Calculated properties

HSE06+D3 gives Ga2TeS (P2/m) a calculated band-gap energy of 1.35 eV.
optPBE-vdW gives a two-dimensional crystal of Mn1 S6 V2 (C2/m, No. 12) (2 layers) (remark: doubtful) a DOS near EF (about ±0.2 eV) of 0.391 states/eV per atom, a spin polarisation near the Fermi level of -44.87 % and a highest spin moment of any atom of 1.872 Bohr magnetons.
hybrid DFT (HSE06) gives the (100) facet of Fe4 Ni5 (I4/mmm, No. 139) (11.3 Å film) a net magnetization of 1.84 μB/atom.
hybrid DFT (HSE06) predicts that neutral antisite Ti on the Zr sublattice in Ge1 O8 Ti2 Zr1 (C222, No. 21) (72-atom cell, from the pure elements) (remark: doubtful: two programs disagree under PBEsol) has an E_f of 0.78 eV.